Calculated properties

Q: What does PBEsol give for the Pt-Cu-Al compound Pt2CuAl6 in P-3m1?
A: The calculated energy band gap is 0.0 eV.